Relaxed structures from a DFT study of a Ga vacancy near the interface of Al2SiO5 on GaN(0001)

They can include metastable forms and reference structures, such as a clean host or a free molecule. Learned potentials proposed many of the starting structures, and made any amorphous part.

A periodic cell (Al30Ga74H4N75O76Si15, charge +2, net moment 1 μB), relaxed in r2SCAN:
274
Lattice="11.4785 0 0 -0.4415 11.47 0 0.5053 -0.5656 23.5528" pbc="T T T"
N 7.247 8.644 0.048
N 3.58 0.967 0.079
N 0.491 1.698 0.096
N 2.711 4.006 0.092
N 8.082 5.576 0.086
N 10.286 7.87 0.076
N 1.001 10.17 0.072
N 9.399 10.91 0.113
Ga 8.458 0.753 0.504
Ga 5.381 1.523 0.515
Ga 3.644 7.574 0.521
Ga 7.581 3.756 0.551
Ga 4.52 4.556 0.575
Ga 1.431 5.334 0.619
Ga 9.884 6.027 0.606
Ga 6.71 6.862 0.612
Ga 5.856 9.867 0.56
Ga 2.822 10.591 0.605
Ga 2.253 2.261 0.708
Ga 10.699 3.025 0.666
Ga 0.588 8.358 0.653
Ga 8.945 9.11 0.723
Ga -0.314 11.419 0.751
N 8.462 0.712 2.504
N 5.358 1.473 2.54
N 7.612 3.751 2.534
N 3.623 7.614 2.532
N 5.851 9.915 2.54
N 4.528 4.552 2.567
N 1.441 5.34 2.589
N 9.839 6.049 2.575
N 6.748 6.843 2.579
N 0.56 8.362 2.591
N 8.962 9.132 2.649
N 2.747 10.683 2.609
N 0.117 -0.035 2.697
N 2.317 2.31 2.674
N 10.73 2.977 2.653
Ga 4.968 6.352 3.147
Ga 6.7 0.216 3.182
Ga 3.587 0.997 3.21
Ga 8.929 2.481 3.183
Ga 5.838 3.261 3.154
Ga 11.162 4.789 3.203
Ga 8.056 5.545 3.172
Ga 1.896 7.112 3.218
Ga 10.275 7.83 3.223
Ga 7.165 8.627 3.198
Ga 4.085 9.386 3.17
Ga 0.997 10.123 3.248
Ga 9.35 10.928 3.228
Ga 0.609 1.737 3.285
Ga 2.785 4.115 3.253
N 8.986 2.458 5.149
N 5.776 3.255 5.117
N 8.063 5.515 5.135
N 4.959 6.336 5.11
N 4.056 9.407 5.144
N 6.64 0.234 5.154
N 11.229 4.736 5.152
N 1.888 7.074 5.164
N 10.258 7.811 5.174
N 7.15 8.618 5.157
N 0.961 10.067 5.196
N 9.359 10.915 5.181
N 3.291 1.052 5.363
N 0.873 1.636 5.379
Ga 4.417 4.561 5.68
Ga 1.563 5.237 5.704
Ga 8.457 0.702 5.808
Ga 5.322 1.523 5.823
Ga 10.751 3.001 5.825
Ga 7.597 3.739 5.76
Ga 9.842 6.014 5.769
Ga 6.724 6.805 5.759
Ga 3.652 7.594 5.783
Ga 0.538 8.283 5.836
Ga 8.918 9.089 5.797
Ga 5.82 9.885 5.799
Ga 2.685 10.543 5.872
Ga 11.124 11.276 5.879
N 2.188 1.769 5.978
N 2.245 2.002 7.405
N 4.477 4.47 7.644
N 8.48 0.66 7.747
N 5.357 1.438 7.733
N 10.69 2.941 7.737
N 7.586 3.702 7.704
N 1.444 5.218 7.664
N 9.832 5.997 7.704
N 6.697 6.764 7.705
N 3.64 7.532 7.723
N 8.916 9.055 7.746
N 5.812 9.845 7.745
N 11.538 -0.177 7.811
N 0.556 8.302 7.781
N 2.721 10.538 7.802
Ga 5.809 3.233 8.348
Ga 2.753 3.993 8.305
Ga 11.157 4.733 8.342
Ga 8.047 5.505 8.301
Ga 6.706 0.165 8.353
Ga 3.65 0.828 8.373
Ga 0.458 1.617 8.354
Ga 8.912 2.445 8.381
Ga 4.937 6.249 8.376
Ga 1.891 7.014 8.374
Ga 10.258 7.783 8.371
Ga 7.139 8.546 8.364
Ga 4.075 9.274 8.444
Ga 9.306 10.818 8.448
Ga 0.967 10.066 8.513
N 8.065 5.513 10.219
N 6.691 0.197 10.263
N 3.613 0.88 10.32
N 0.501 1.65 10.295
N 8.938 2.457 10.329
N 5.801 3.238 10.282
N 2.725 3.933 10.264
N 11.163 4.719 10.279
N 4.923 6.213 10.328
N 1.888 7.001 10.301
N 10.292 7.776 10.3
N 7.126 8.534 10.296
N 4.06 9.258 10.382
N 9.287 10.82 10.413
N 0.962 10.122 10.499
Ga 5.386 1.44 10.921
Ga 2.271 2.156 10.865
Ga 7.587 3.766 10.853
Ga 1.424 5.249 10.944
Ga 9.82 6.001 10.851
Ga 6.704 6.74 10.882
Ga 5.833 9.849 10.909
Ga 8.418 0.681 10.978
Ga 10.693 2.973 10.961
Ga 4.485 4.466 11.024
Ga 0.568 8.264 10.955
Ga 8.889 8.975 11.02
Ga 11.469 -0.105 11.051
Ga 3.63 7.478 11.106
Ga 2.8 10.547 11.116
H 8.998 8.606 12.493
O 6.027 10.348 12.6
O 2.224 2.056 12.711
O 7.553 3.808 12.693
O 9.786 5.638 12.686
O 6.836 6.387 12.663
O 8.34 1.067 12.832
O 5.437 1.799 12.771
O 11.104 3.128 12.849
O 1.183 5.41 12.837
O 0.963 8.133 12.753
O 11.082 0.357 12.884
O 4.122 4.14 12.882
O 3.561 7.034 12.875
O 3.314 10.423 12.866
Al 7.096 2.238 13.409
Al 0.612 1.754 13.511
Al 11.131 4.8 13.49
Al 8.185 5.409 13.508
Al 3.851 2.217 13.593
Al 2.138 6.63 13.781
Al 9.498 0.164 13.89
O 8.141 10.072 14.015
Si 6.452 10.066 14.095
Si 0.548 8.796 14.18
Al 6.343 7.028 14.271
Si 4.263 4.747 14.425
O 1.333 10.181 14.415
Si 2.871 10.774 14.369
O 10.487 8.862 14.455
O 3.442 0.873 14.621
O 8.118 7.014 14.609
O 5.929 8.637 14.605
O 5.557 5.57 14.812
O 8.78 4.454 14.864
Al 8.832 8.61 14.859
O 6.478 -0.282 15.147
O 7.105 2.406 15.075
O 4.08 3.234 15.113
O 2.944 5.5 15.088
O 1.155 7.522 15.078
O 0.791 1.736 15.18
O 11.203 5.234 15.259
O 9.734 0.756 15.458
O 3.556 10.271 15.83
Si 9.773 4.751 16.031
Al 0.096 6.757 16.44
O 8.624 9.212 16.43
Al 5.622 -0.366 16.643
Al 1.077 0.85 16.576
Si 6.689 2.453 16.576
O 5.322 1.534 16.84
Al 3.646 2.415 16.757
O 10.114 3.378 16.88
O 9.702 6.119 16.947
O 0.763 10.598 16.864
Al 9.509 1.366 17.008
O 1.777 3.519 16.988
Al 2.781 5.056 16.966
O 6.632 3.908 17.222
O 2.706 0.992 17.293
O 1.465 6.189 17.424
O 11.162 8.165 17.397
Al 2.663 10.647 17.38
O 7.796 1.627 17.528
Al 0.243 3.259 17.733
O 4.029 3.912 17.733
O 3.897 6.639 17.698
O 6.712 6.806 17.737
Si 8.153 9.711 17.838
O 6.542 10.15 17.758
O 11.318 1.405 17.892
Si 0.396 9.443 17.964
O 9.383 -0.271 18.229
Al 8.437 6.758 18.226
O 2.03 9.073 18.183
O 4.218 10.818 18.203
Al 2.41 7.344 18.443
Si 5.323 6.929 18.529
Al 5.579 4.113 18.588
O 8.443 8.464 18.847
O 11.326 4.115 19.201
Al 5.45 10.093 19.216
O 11.265 10.21 19.216
Al 10.763 0.159 19.262
O 8.832 5.336 19.279
O 4.974 8.33 19.305
Al 7.543 1.746 19.378
O 9.16 2.565 19.488
O 6.209 2.846 19.65
O 5.39 5.61 19.559
Si 9.759 4.116 19.682
O 7.098 0.101 19.958
O 2.071 6.991 20.053
O 10.691 0.917 20.921
O 5.354 10.062 21.092
O 1.757 -0.341 21.333
O 1.423 2.591 21.33
O 10.117 3.844 21.317
O 2.337 4.75 21.314
O 9.394 7.324 21.312
O 7.657 1.973 21.373
O 4.617 2.607 21.437
O 6.363 7.524 21.361
O 2.93 9.062 21.389
O 8.049 9.902 21.369
Al 9.437 2.162 21.535
Si 6.243 2.946 21.508
O 6.694 4.491 21.525
Al 5.678 5.899 21.492
O 0.295 6.049 21.489
Si 2.425 6.382 21.492
O 4.059 6.705 21.517
Al 4.617 8.465 21.511
O 0.235 8.68 21.482
Si 6.757 10.845 21.482
Al 0.465 4.252 21.559
Al 7.94 8.177 21.686
Al 0.835 1.017 21.777
Al 3.06 3.228 21.79
Si 1.525 9.62 21.834
Si 10.879 7.34 21.866
H 4.026 0.411 22.61
H 8.553 5.016 22.618
H 9.926 10.273 22.645
N 7.176 -0.31 23.277
N 2.321 6.554 23.378
N 9.481 1.958 23.452
N 6.32 2.715 23.454
N 11.703 4.189 23.534
N 5.485 5.753 23.543
N 4.633 8.782 23.509

A periodic cell (Al30Ga74H4N75O76Si15, charge +2, net moment 1 μB), relaxed in r2SCAN:
274
Lattice="11.4785 0 0 -0.4415 11.47 0 0.5053 -0.5656 23.5528" pbc="T T T"
N 0.456 1.659 0.035
N 0.995 10.134 0.044
N 2.701 3.976 0.05
N 8.07 5.555 0.085
N 10.284 7.848 0.067
N 7.24 8.608 0.05
N 9.379 10.871 0.089
Ga 8.456 0.725 0.496
Ga 5.39 1.493 0.471
Ga 7.573 3.734 0.539
Ga 3.639 7.535 0.521
Ga 2.246 2.185 0.564
Ga 10.684 3.01 0.613
Ga 4.511 4.519 0.552
Ga 1.412 5.295 0.588
Ga 9.878 6.003 0.587
Ga 6.695 6.832 0.622
Ga 0.587 8.326 0.647
Ga 5.851 9.834 0.556
Ga 2.823 10.545 0.557
Ga 8.937 9.079 0.723
Ga -0.332 11.376 0.697
N 8.466 0.689 2.494
N 5.388 1.45 2.48
N 2.298 2.186 2.488
N 7.61 3.736 2.521
N 3.615 7.567 2.542
N 5.843 9.885 2.537
N 10.706 2.973 2.587
N 4.506 4.492 2.558
N 1.435 5.276 2.574
N 9.83 6.036 2.561
N 6.718 6.809 2.594
N 0.569 8.32 2.592
N 2.755 10.629 2.553
N -0.336 11.385 2.64
N 8.95 9.106 2.65
Ga 3.619 0.951 3.082
Ga 0.573 1.711 3.137
Ga 5.847 3.231 3.142
Ga 2.744 3.952 3.066
Ga 6.705 0.19 3.165
Ga 8.927 2.464 3.164
Ga 11.142 4.768 3.188
Ga 8.049 5.528 3.17
Ga 4.938 6.288 3.162
Ga 1.891 7.044 3.221
Ga 10.274 7.812 3.22
Ga 7.154 8.597 3.202
Ga 4.077 9.349 3.167
Ga 1.005 10.101 3.215
Ga 9.354 10.906 3.22
N 6.65 0.223 5.141
N 3.345 1.207 5.132
N 9.014 2.454 5.133
N 5.863 3.233 5.111
N 2.657 3.584 5.124
N 11.147 4.756 5.141
N 8.048 5.524 5.135
N 4.893 6.242 5.137
N 4.027 9.413 5.149
N 0.94 1.798 5.158
N 1.879 6.97 5.18
N 10.267 7.827 5.172
N 7.143 8.606 5.163
N 0.985 10.087 5.171
N 9.412 10.946 5.178
N 2.32 2.205 5.385
Ga 0.17 -0.097 5.849
Ga 8.473 0.706 5.797
Ga 5.336 1.523 5.795
Ga 10.777 2.998 5.799
Ga 7.646 3.734 5.766
Ga 4.518 4.436 5.786
Ga 1.41 5.181 5.81
Ga 9.811 6.04 5.775
Ga 6.693 6.787 5.763
Ga 3.626 7.573 5.799
Ga 0.557 8.29 5.826
Ga 8.935 9.113 5.793
Ga 5.809 9.882 5.793
Ga 2.684 10.657 5.845
N 8.478 0.69 7.736
N 5.304 1.474 7.723
N 10.769 2.942 7.729
N 7.615 3.716 7.713
N 4.457 4.465 7.718
N 1.463 5.199 7.737
N 9.841 6.022 7.712
N 6.69 6.783 7.709
N 3.636 7.574 7.737
N 8.938 9.103 7.74
N 5.813 9.874 7.738
N 11.606 -0.057 7.789
N 0.578 8.338 7.773
N 2.726 10.677 7.785
Ga 6.686 0.201 8.344
Ga 8.051 5.529 8.31
Ga 8.964 2.459 8.379
Ga 5.828 3.245 8.379
Ga 11.156 4.747 8.378
Ga 4.924 6.271 8.402
Ga 1.897 7.027 8.396
Ga 10.272 7.817 8.365
Ga 7.149 8.579 8.356
Ga 4.061 9.345 8.433
Ga 9.35 10.883 8.424
Ga 3.557 0.99 8.471
Ga 0.633 1.714 8.451
Ga 2.734 3.902 8.453
Ga 0.987 10.124 8.493
N 8.072 5.544 10.227
N 6.702 0.231 10.255
N 8.958 2.487 10.327
N 5.814 3.263 10.312
N 11.167 4.746 10.312
N 4.932 6.249 10.35
N 1.889 7.037 10.317
N 10.301 7.807 10.292
N 7.138 8.566 10.289
N 3.63 0.912 10.423
N 0.511 1.688 10.394
N 2.742 3.994 10.401
N 4.06 9.297 10.376
N 9.313 10.86 10.391
N 0.975 10.162 10.486
Ga 7.604 3.792 10.858
Ga 9.827 6.036 10.862
Ga 6.715 6.774 10.889
Ga 0.573 8.309 10.95
Ga 5.84 9.881 10.897
Ga 8.435 0.709 10.963
Ga 5.406 1.463 10.961
Ga 2.286 2.203 10.955
Ga 10.696 3.003 11.008
Ga 1.426 5.295 10.993
Ga 8.905 9.017 10.999
Ga 11.483 -0.074 11.074
Ga 4.509 4.508 11.08
Ga 3.631 7.514 11.115
Ga 2.809 10.575 11.147
H 9.025 8.675 12.479
O 6.033 10.374 12.591
O 7.579 3.825 12.701
O 9.789 5.674 12.699
O 6.831 6.394 12.668
O 0.954 8.188 12.745
O 8.355 1.082 12.824
O 5.46 1.815 12.808
O 2.23 2.092 12.796
O 11.09 0.367 12.913
O 11.095 3.155 12.898
O 4.166 4.153 12.933
O 1.173 5.448 12.879
O 3.561 7.053 12.883
O 3.317 10.406 12.898
Al 7.122 2.256 13.417
Al 11.122 4.831 13.519
Al 8.19 5.427 13.517
Al 0.606 1.776 13.55
Al 3.873 2.225 13.634
Al 2.163 6.634 13.815
Al 9.501 0.173 13.891
O 8.139 10.084 14.017
Si 6.45 10.081 14.087
Si 0.552 8.817 14.182
Al 6.343 7.042 14.275
O 1.332 10.202 14.445
Si 2.876 10.775 14.395
Si 4.288 4.752 14.471
O 10.492 8.869 14.474
O 8.118 7.028 14.61
O 5.921 8.651 14.589
O 3.472 0.872 14.655
O 8.801 4.468 14.869
O 5.573 5.591 14.852
Al 8.835 8.622 14.857
O 7.127 2.411 15.084
O 2.959 5.503 15.118
O 1.167 7.541 15.077
O 6.473 -0.278 15.15
O 0.787 1.752 15.219
O 4.099 3.24 15.156
O 11.205 5.259 15.287
O 9.728 0.771 15.457
O 3.558 10.264 15.856
Si 9.773 4.768 16.053
Al 0.103 6.773 16.436
O 8.616 9.211 16.429
Al 5.621 -0.378 16.649
Al 1.087 0.867 16.608
Si 6.696 2.449 16.58
Al 3.67 2.405 16.781
O 5.334 1.526 16.852
O 10.111 3.401 16.913
O 0.769 10.615 16.891
Al 9.509 1.364 17.012
O 1.759 3.532 17.031
Al 2.773 5.051 16.992
O 9.687 6.134 16.962
O 6.632 3.904 17.222
O 2.715 1 17.323
O 1.46 6.2 17.432
O 11.16 8.177 17.386
Al 2.663 10.651 17.403
O 7.798 1.619 17.53
O 3.89 6.63 17.71
O 6.702 6.805 17.737
Al 11.709 3.267 17.773
O 4.027 3.904 17.756
Si 8.142 9.704 17.835
O 6.53 10.134 17.753
O 11.307 1.408 17.91
Si 0.392 9.446 17.97
O 9.37 -0.277 18.222
Al 8.426 6.757 18.227
O 2.025 9.076 18.2
O 4.218 10.819 18.221
Al 2.407 7.349 18.449
Si 5.317 6.918 18.535
Al 5.584 4.103 18.591
O 8.434 8.46 18.847
Al 5.449 10.081 19.221
O 11.242 10.196 19.221
Al 10.744 0.145 19.254
O 11.319 4.104 19.264
O 8.812 5.327 19.278
O 4.966 8.316 19.316
Al 7.538 1.719 19.374
O 9.149 2.553 19.485
O 6.211 2.826 19.639
O 5.394 5.597 19.56
Si 9.727 4.106 19.698
O 7.105 0.069 19.951
O 2.065 6.991 20.057
O 10.67 0.9 20.905
O 5.355 10.039 21.096
O 1.754 -0.37 21.301
O 1.418 2.563 21.284
O 10.073 3.832 21.33
O 2.323 4.731 21.272
O 9.387 7.295 21.307
O 7.644 1.941 21.359
O 4.611 2.595 21.41
O 6.36 7.495 21.356
O 2.937 9.048 21.38
O 8.053 9.866 21.362
Al 9.418 2.14 21.529
Si 6.239 2.925 21.492
Al 0.447 4.232 21.487
O 6.698 4.468 21.513
Al 5.676 5.872 21.49
O 0.287 6.031 21.472
Si 2.42 6.357 21.483
O 4.054 6.674 21.51
Al 4.62 8.433 21.493
O 0.228 8.656 21.46
Si 6.764 10.812 21.477
Al 0.822 0.988 21.727
Al 3.051 3.214 21.744
Al 7.936 8.144 21.688
Si 1.521 9.592 21.808
Si 10.874 7.319 21.855
H 4.089 0.317 22.517
H 8.535 5 22.617
H 9.884 10.229 22.622
N 7.183 -0.345 23.265
N 9.461 1.93 23.436
N 6.314 2.691 23.428
N 2.317 6.519 23.369
N 4.107 0.344 23.539
N 11.692 4.168 23.488
N 5.478 5.717 23.54
N 4.637 8.733 23.494

A periodic cell (Al30Ga74H4N75O76Si15, charge +2, net moment 1 μB), relaxed in r2SCAN:
274
Lattice="11.4785 0 0 -0.4415 11.47 0 0.5053 -0.5656 23.5528" pbc="T T T"
N 4.936 6.267 0.01
N 3.544 0.93 0.08
N 0.426 1.653 0.073
N 2.667 3.938 0.125
N 8.052 5.553 0.084
N 10.264 7.841 0.081
N 7.207 8.6 0.053
N 0.973 10.134 0.075
N 9.35 10.865 0.089
Ga 8.421 0.721 0.481
Ga 5.347 1.495 0.512
Ga 7.546 3.733 0.534
Ga 3.612 7.534 0.54
Ga 10.65 2.996 0.641
Ga 4.476 4.505 0.6
Ga 1.403 5.285 0.648
Ga 9.856 5.999 0.607
Ga 6.667 6.82 0.622
Ga 5.822 9.83 0.561
Ga 2.795 10.559 0.612
Ga 2.174 2.179 0.714
Ga 0.567 8.322 0.668
Ga 8.907 9.069 0.717
Ga -0.367 11.376 0.727
N 8.419 0.681 2.474
N 5.333 1.459 2.533
N 7.57 3.746 2.51
N 5.814 9.878 2.54
N 10.645 2.967 2.601
N 4.459 4.482 2.612
N 1.431 5.256 2.643
N 9.816 6.03 2.575
N 6.695 6.799 2.591
N 3.593 7.574 2.559
N 0.553 8.322 2.612
N 8.917 9.079 2.639
N 2.733 10.662 2.618
N 2.176 2.168 2.679
N 11.085 11.369 2.659
Ga 6.668 0.183 3.162
Ga 3.572 0.987 3.214
Ga 8.86 2.459 3.15
Ga 5.826 3.241 3.166
Ga 2.721 3.921 3.209
Ga 11.121 4.75 3.201
Ga 8.031 5.527 3.171
Ga 4.917 6.292 3.17
Ga 1.874 7.045 3.244
Ga 10.256 7.808 3.223
Ga 7.124 8.585 3.197
Ga 4.052 9.355 3.187
Ga 0.974 10.113 3.228
Ga 9.289 10.879 3.201
Ga 0.414 1.677 3.35
N 6.661 0.192 5.13
N 8.908 2.442 5.108
N 5.881 3.258 5.129
N 11.169 4.681 5.149
N 8.062 5.534 5.134
N 4.92 6.293 5.14
N 9.314 10.875 5.149
N 1.874 6.996 5.198
N 10.274 7.813 5.173
N 7.128 8.598 5.156
N 4.016 9.424 5.164
N 0.961 10.166 5.179
N 3.489 1.256 5.353
N 2.809 3.647 5.352
Ga 11.513 -0.035 5.747
Ga 10.724 2.852 5.681
Ga 8.451 0.683 5.777
Ga 5.455 1.526 5.816
Ga 7.65 3.755 5.769
Ga 4.606 4.517 5.814
Ga 1.411 5.2 5.835
Ga 9.837 6.011 5.766
Ga 6.714 6.804 5.769
Ga 3.63 7.59 5.808
Ga 0.551 8.333 5.822
Ga 8.913 9.079 5.787
Ga 5.807 9.872 5.8
Ga 2.684 10.671 5.868
N 2.734 2.34 5.963
N 2.491 2.265 7.394
N 10.751 2.965 7.645
N 11.601 -0.076 7.711
N 8.522 0.692 7.718
N 5.451 1.487 7.734
N 7.652 3.743 7.715
N 4.576 4.539 7.736
N 1.467 5.277 7.744
N 9.867 6.033 7.701
N 6.736 6.81 7.716
N 3.666 7.578 7.744
N 8.956 9.097 7.734
N 5.845 9.878 7.746
N 0.592 8.368 7.764
N 2.766 10.634 7.791
Ga 0.535 1.694 8.291
Ga 8.978 2.471 8.35
Ga 11.174 4.752 8.338
Ga 8.086 5.548 8.311
Ga 6.763 0.192 8.358
Ga 3.73 0.916 8.364
Ga 5.887 3.27 8.392
Ga 2.825 4.065 8.353
Ga 4.985 6.319 8.421
Ga 1.912 7.077 8.395
Ga 10.297 7.823 8.354
Ga 7.181 8.591 8.369
Ga 4.098 9.334 8.439
Ga 9.37 10.874 8.395
Ga 1.003 10.146 8.458
N 0.57 1.707 10.245
N 8.104 5.557 10.228
N 6.744 0.234 10.267
N 3.668 0.939 10.312
N 8.998 2.495 10.304
N 5.856 3.279 10.316
N 2.779 4.003 10.303
N 11.197 4.757 10.276
N 1.921 7.061 10.316
N 10.332 7.814 10.281
N 7.173 8.581 10.305
N 4.964 6.277 10.366
N 4.095 9.312 10.377
N 9.347 10.874 10.36
N 1 10.18 10.452
Ga 5.438 1.477 10.932
Ga 2.328 2.216 10.863
Ga 10.748 3.009 10.945
Ga 7.649 3.801 10.856
Ga 1.458 5.305 10.947
Ga 9.862 6.043 10.851
Ga 6.751 6.788 10.9
Ga 0.598 8.329 10.941
Ga 5.871 9.891 10.914
Ga 11.52 -0.05 11.01
Ga 8.477 0.723 10.955
Ga 8.948 9.034 10.992
Ga 4.54 4.52 11.053
Ga 3.658 7.537 11.127
Ga 2.833 10.605 11.093
H 9.106 8.721 12.474
O 6.013 10.378 12.613
O 2.263 2.076 12.708
O 7.606 3.824 12.694
O 9.819 5.666 12.686
O 6.86 6.396 12.675
O 0.954 8.196 12.739
O 11.116 0.388 12.849
O 8.38 1.087 12.815
O 5.475 1.822 12.783
O 11.149 3.154 12.836
O 1.207 5.451 12.841
O 4.163 4.17 12.901
O 3.574 7.088 12.894
O 3.307 10.478 12.853
Al 7.139 2.258 13.41
Al 0.647 1.773 13.498
Al 11.162 4.824 13.486
Al 8.218 5.43 13.507
Al 3.888 2.237 13.596
Al 2.168 6.647 13.802
Al 9.532 0.172 13.87
O 8.154 10.089 13.999
Si 6.467 10.084 14.098
Si 0.558 8.829 14.176
Al 6.372 7.041 14.285
Si 4.29 4.764 14.447
O 1.349 10.209 14.426
Si 2.883 10.803 14.366
O 10.501 8.917 14.474
O 3.471 0.901 14.636
O 8.152 7.034 14.606
O 5.953 8.649 14.603
O 5.576 5.596 14.837
O 8.781 4.466 14.867
Al 8.848 8.636 14.857
O 7.127 2.405 15.079
O 4.106 3.249 15.122
O 2.958 5.507 15.096
O 1.155 7.54 15.065
O 6.499 -0.278 15.165
O 0.807 1.729 15.168
O 11.207 5.243 15.258
O 9.752 0.753 15.446
O 3.565 10.281 15.824
Si 9.777 4.752 16.032
Al 0.096 6.762 16.43
O 8.605 9.222 16.425
Al 5.622 -0.379 16.648
Al 1.073 0.851 16.573
Si 6.691 2.443 16.576
Al 3.659 2.393 16.741
O 5.327 1.522 16.837
O 10.108 3.376 16.879
O 0.763 10.598 16.869
Al 9.502 1.347 16.999
O 1.749 3.522 16.985
Al 2.768 5.042 16.971
O 9.701 6.114 16.954
O 6.62 3.893 17.23
O 2.702 0.989 17.29
O 1.457 6.19 17.417
O 11.151 8.168 17.381
Al 2.657 10.642 17.375
O 7.792 1.613 17.531
Al 11.705 3.254 17.741
O 4.011 3.888 17.732
O 3.886 6.615 17.697
O 6.7 6.788 17.743
Si 8.138 9.697 17.84
O 6.525 10.127 17.765
O 11.303 1.395 17.887
Si 0.391 9.436 17.96
O 9.367 -0.284 18.226
Al 8.427 6.741 18.224
O 2.024 9.061 18.181
O 4.207 10.807 18.204
Al 2.404 7.332 18.447
Si 5.309 6.903 18.53
Al 5.557 4.087 18.591
O 8.438 8.447 18.84
O 11.308 4.096 19.216
Al 5.426 10.065 19.218
O 11.253 10.197 19.212
Al 10.748 0.143 19.252
O 8.815 5.322 19.281
O 4.95 8.303 19.303
Al 7.517 1.721 19.383
O 9.133 2.552 19.501
O 6.176 2.815 19.649
O 5.368 5.585 19.561
Si 9.738 4.101 19.69
O 7.075 0.071 19.963
O 2.057 6.95 20.05
O 10.661 0.893 20.907
O 5.319 10.028 21.093
O 1.738 -0.372 21.334
O 1.392 2.558 21.331
O 10.093 3.828 21.325
O 2.313 4.713 21.338
O 9.37 7.289 21.322
O 7.622 1.949 21.37
O 4.583 2.586 21.441
O 6.326 7.486 21.368
O 2.899 9.023 21.391
O 8.01 9.856 21.37
Al 9.404 2.142 21.521
Si 6.21 2.919 21.51
O 6.663 4.463 21.527
Al 5.639 5.862 21.497
O 0.291 6.031 21.497
Si 2.387 6.346 21.5
O 4.024 6.671 21.531
Al 4.586 8.429 21.519
O 0.205 8.655 21.479
Si 6.723 10.806 21.483
Al 0.443 4.225 21.564
Al 7.907 8.133 21.693
Al 0.8 0.981 21.762
Al 3.026 3.187 21.814
Si 1.499 9.589 21.837
Si 10.857 7.315 21.872
H 3.989 0.374 22.611
H 8.526 5.006 22.616
H 9.87 10.222 22.622
N 7.137 -0.344 23.273
N 9.437 1.928 23.43
N 2.295 6.508 23.404
N 6.283 2.686 23.452
N 11.678 4.164 23.536
N 4.598 8.741 23.518
